With r2SCAN+rVV10, we obtain for amorphous Si69Ca31 oxynitride with 45% N (remark: a learned potential made the glass; this method failed its lab check; its conductivities tend to be low) a Allen-Feldman thermal conductivity (600 K) of 1.18 W/(m K).
With r2SCAN+rVV10, we obtain for amorphous Si oxynitride with 76% N (remark: a learned potential made the glass; this method failed its lab check; its conductivities tend to be low) a Allen-Feldman thermal conductivity (600 K) of 1.72 W/(m K).
With r2SCAN+rVV10, we obtain for amorphous GeAsSe (atomic ratio Ge:As:Se = 41:25:34) (remark: a learned potential made the glass; this method failed its lab check; its conductivities tend to be low) a Allen-Feldman thermal conductivity (100 K) of 0.181 W/(m K), a Allen-Feldman thermal conductivity (150 K) of 0.196 W/(m K), a Allen-Feldman thermal conductivity (200 K) of 0.202 W/(m K), a Allen-Feldman thermal conductivity (250 K) of 0.205 W/(m K), a Allen-Feldman thermal conductivity (400 K) of 0.208 W/(m K) and a Allen-Feldman thermal conductivity (500 K) of 0.209 W/(m K).
With r2SCAN+rVV10, we obtain for amorphous GeAsS (atomic ratio Ge:As:S = 28:36:36) (remark: a learned potential made the glass; this method failed its lab check; its conductivities tend to be low) a Allen-Feldman thermal conductivity (100 K) of 0.173 W/(m K), a Allen-Feldman thermal conductivity (150 K) of 0.188 W/(m K), a Allen-Feldman thermal conductivity (200 K) of 0.196 W/(m K), a Allen-Feldman thermal conductivity (250 K) of 0.199 W/(m K), a Allen-Feldman thermal conductivity (400 K) of 0.204 W/(m K) and a Allen-Feldman thermal conductivity (500 K) of 0.205 W/(m K).
Calculations on amorphous Hf–Sc–Al–La–O (17.5 at.% Hf, 8.4 at.% Sc, 6.9 at.% Al, 3.6 at.% La and 63.5 at.% O) with r2SCAN+rVV10 (remark: a learned potential made the glass; this method failed its lab check; its conductivities tend to be low) yield a Allen-Feldman thermal conductivity (100 K) of 0.390 W/(m K), a Allen-Feldman thermal conductivity (150 K) of 0.557 W/(m K), a Allen-Feldman thermal conductivity (200 K) of 0.685 W/(m K), a Allen-Feldman thermal conductivity (250 K) of 0.778 W/(m K), a Allen-Feldman thermal conductivity (400 K) of 0.928 W/(m K) and a Allen-Feldman thermal conductivity (500 K) of 0.975 W/(m K).
Calculations on amorphous Al–Hf–Si–Y–O (20.1 at.% Al, 9.7 at.% Hf, 4.5 at.% Si, 3 at.% Y and 62.8 at.% O) with r2SCAN+rVV10 (remark: a learned potential made the glass; this method failed its lab check; its conductivities tend to be low) yield a Allen-Feldman thermal conductivity (100 K) of 0.395 W/(m K), a Allen-Feldman thermal conductivity (150 K) of 0.591 W/(m K), a Allen-Feldman thermal conductivity (200 K) of 0.744 W/(m K), a Allen-Feldman thermal conductivity (250 K) of 0.859 W/(m K), a Allen-Feldman thermal conductivity (400 K) of 1.05 W/(m K) and a Allen-Feldman thermal conductivity (500 K) of 1.12 W/(m K).
Calculations on amorphous Ca–Si–Al–O (16.1 at.% Ca, 15.3 at.% Si, 8.8 at.% Al and 59.8 at.% O) with r2SCAN+rVV10 (remark: a learned potential made the glass; this method failed its lab check; its conductivities tend to be low) yield a Allen-Feldman thermal conductivity (600 K) of 1.00 W/(m K).
Calculations on amorphous GeSeS (atomic ratio Ge:Se:S = 32:44:24) with r2SCAN+rVV10 (remark: a learned potential made the glass; this method failed its lab check; its conductivities tend to be low) yield a Allen-Feldman thermal conductivity (100 K) of 0.137 W/(m K), a Allen-Feldman thermal conductivity (150 K) of 0.148 W/(m K), a Allen-Feldman thermal conductivity (200 K) of 0.154 W/(m K), a Allen-Feldman thermal conductivity (250 K) of 0.157 W/(m K), a Allen-Feldman thermal conductivity (400 K) of 0.161 W/(m K) and a Allen-Feldman thermal conductivity (500 K) of 0.162 W/(m K).
With r2SCAN+rVV10, we obtain for amorphous Zr91Y9 oxide (remark: a learned potential made the glass; this method failed its lab check; its conductivities tend to be low) a Allen-Feldman thermal conductivity (600 K) of 1.25 W/(m K).
With r2SCAN+rVV10, we obtain for amorphous Hf–Zr–O (28 at.% Hf, 5.3 at.% Zr and 66.7 at.% O) (remark: a learned potential made the glass; this method failed its lab check; its conductivities tend to be low) a Allen-Feldman thermal conductivity (100 K) of 0.426 W/(m K), a Allen-Feldman thermal conductivity (150 K) of 0.592 W/(m K), a Allen-Feldman thermal conductivity (200 K) of 0.719 W/(m K), a Allen-Feldman thermal conductivity (250 K) of 0.812 W/(m K), a Allen-Feldman thermal conductivity (400 K) of 0.960 W/(m K) and a Allen-Feldman thermal conductivity (500 K) of 1.01 W/(m K).
With r2SCAN+rVV10, we obtain for amorphous Ga–Zn–O (31.9 at.% Ga, 10.1 at.% Zn and 58 at.% O) (remark: a learned potential made the glass; this method failed its lab check; its conductivities tend to be low) a Allen-Feldman thermal conductivity (100 K) of 0.472 W/(m K), a Allen-Feldman thermal conductivity (150 K) of 0.617 W/(m K), a Allen-Feldman thermal conductivity (200 K) of 0.712 W/(m K), a Allen-Feldman thermal conductivity (250 K) of 0.777 W/(m K), a Allen-Feldman thermal conductivity (400 K) of 0.879 W/(m K) and a Allen-Feldman thermal conductivity (500 K) of 0.911 W/(m K).
Calculations on amorphous As40Ge20Te40 with r2SCAN+rVV10 (remark: a learned potential made the glass; this method failed its lab check; its conductivities tend to be low) yield a Allen-Feldman thermal conductivity (600 K) of 0.137 W/(m K).
Calculations on amorphous Si75Zr17B8 oxide with r2SCAN+rVV10 (remark: a learned potential made the glass; the cells have voids; this method failed its lab check; its conductivities tend to be low) yield a Allen-Feldman thermal conductivity (600 K) of 0.893 W/(m K).
Calculations on amorphous Si85P15 oxide with r2SCAN+rVV10 (remark: a learned potential made the glass; the cells have voids; this method failed its lab check; its conductivities tend to be low) yield a Allen-Feldman thermal conductivity (600 K) of 1.09 W/(m K).
With r2SCAN+rVV10, we obtain for amorphous Ge5Se85Te10 (remark: a learned potential made the glass; this method failed its lab check; its conductivities tend to be low) a Allen-Feldman thermal conductivity (600 K) of 0.129 W/(m K).
With r2SCAN+rVV10, we obtain for amorphous In–Mg–W–O (18.9 at.% In, 11.3 at.% Mg, 7.5 at.% W and 62.3 at.% O) (remark: a learned potential made the glass; this method failed its lab check; its conductivities tend to be low) a Allen-Feldman thermal conductivity (100 K) of 0.376 W/(m K), a Allen-Feldman thermal conductivity (150 K) of 0.504 W/(m K), a Allen-Feldman thermal conductivity (200 K) of 0.593 W/(m K), a Allen-Feldman thermal conductivity (250 K) of 0.654 W/(m K), a Allen-Feldman thermal conductivity (400 K) of 0.749 W/(m K) and a Allen-Feldman thermal conductivity (500 K) of 0.778 W/(m K).
Calculations on amorphous Hf–Al–O–N (23.8 at.% Hf, 16.5 at.% Al, 34.6 at.% O and 25.1 at.% N) with r2SCAN+rVV10 (remark: a learned potential made the glass; this method failed its lab check; its conductivities tend to be low) yield a Allen-Feldman thermal conductivity (100 K) of 0.347 W/(m K), a Allen-Feldman thermal conductivity (150 K) of 0.493 W/(m K), a Allen-Feldman thermal conductivity (200 K) of 0.612 W/(m K), a Allen-Feldman thermal conductivity (250 K) of 0.704 W/(m K), a Allen-Feldman thermal conductivity (400 K) of 0.862 W/(m K) and a Allen-Feldman thermal conductivity (500 K) of 0.914 W/(m K).
With r2SCAN+rVV10, we obtain for amorphous Si69Y31 oxynitride with 20% N (remark: a learned potential made the glass; this method failed its lab check; its conductivities tend to be low) a Allen-Feldman thermal conductivity (600 K) of 0.978 W/(m K).
Calculations on amorphous C58H32Si10 at 2.470 g/cm³ with r2SCAN+rVV10 (remark: a learned potential made the glass; the glass is under strong stress; this method failed its lab check; its conductivities tend to be low) yield a Allen-Feldman thermal conductivity (100 K) of 0.393 W/(m K), a Allen-Feldman thermal conductivity (150 K) of 0.648 W/(m K), a Allen-Feldman thermal conductivity (200 K) of 0.863 W/(m K), a Allen-Feldman thermal conductivity (250 K) of 1.04 W/(m K), a Allen-Feldman thermal conductivity (400 K) of 1.38 W/(m K) and a Allen-Feldman thermal conductivity (500 K) of 1.51 W/(m K).
Calculations on amorphous GeAsSe (atomic ratio Ge:As:Se = 14:20:66) with r2SCAN+rVV10 (remark: a learned potential made the glass; this method failed its lab check; its conductivities tend to be low) yield a Allen-Feldman thermal conductivity (600 K) of 0.142 W/(m K).
Calculations on amorphous Si–Na–K–O (22.2 at.% Si, 15.6 at.% Na, 6.7 at.% K and 55.6 at.% O) with r2SCAN+rVV10 (remark: a learned potential made the glass; the cells have voids; this method failed its lab check; its conductivities tend to be low) yield a Allen-Feldman thermal conductivity (100 K) of 0.392 W/(m K), a Allen-Feldman thermal conductivity (150 K) of 0.501 W/(m K), a Allen-Feldman thermal conductivity (200 K) of 0.570 W/(m K), a Allen-Feldman thermal conductivity (250 K) of 0.617 W/(m K), a Allen-Feldman thermal conductivity (400 K) of 0.700 W/(m K) and a Allen-Feldman thermal conductivity (500 K) of 0.731 W/(m K).
Calculations on amorphous Bi–Nb–Ti–O (20.1 at.% Bi, 12.1 at.% Nb, 2.4 at.% Ti and 65.3 at.% O) with r2SCAN+rVV10 (remark: a learned potential made the glass; this method failed its lab check; its conductivities tend to be low) yield a Allen-Feldman thermal conductivity (100 K) of 0.308 W/(m K), a Allen-Feldman thermal conductivity (150 K) of 0.417 W/(m K), a Allen-Feldman thermal conductivity (200 K) of 0.499 W/(m K), a Allen-Feldman thermal conductivity (250 K) of 0.557 W/(m K), a Allen-Feldman thermal conductivity (400 K) of 0.651 W/(m K) and a Allen-Feldman thermal conductivity (500 K) of 0.681 W/(m K).
Calculations on amorphous Zr–La–Si–O (17.8 at.% Zr, 13.5 at.% La, 4.3 at.% Si and 64.4 at.% O) with r2SCAN+rVV10 (remark: a learned potential made the glass; this method failed its lab check; its conductivities tend to be low) yield a Allen-Feldman thermal conductivity (100 K) of 0.412 W/(m K), a Allen-Feldman thermal conductivity (150 K) of 0.565 W/(m K), a Allen-Feldman thermal conductivity (200 K) of 0.673 W/(m K), a Allen-Feldman thermal conductivity (250 K) of 0.746 W/(m K), a Allen-Feldman thermal conductivity (400 K) of 0.858 W/(m K) and a Allen-Feldman thermal conductivity (500 K) of 0.891 W/(m K).
With r2SCAN+rVV10, we obtain for amorphous Sn–In–Ga–O (24.3 at.% Sn, 7.7 at.% In, 3.2 at.% Ga and 64.9 at.% O) (remark: a learned potential made the glass; this method failed its lab check; its conductivities tend to be low) a Allen-Feldman thermal conductivity (100 K) of 0.450 W/(m K), a Allen-Feldman thermal conductivity (150 K) of 0.601 W/(m K), a Allen-Feldman thermal conductivity (200 K) of 0.707 W/(m K), a Allen-Feldman thermal conductivity (250 K) of 0.781 W/(m K), a Allen-Feldman thermal conductivity (400 K) of 0.898 W/(m K) and a Allen-Feldman thermal conductivity (500 K) of 0.933 W/(m K).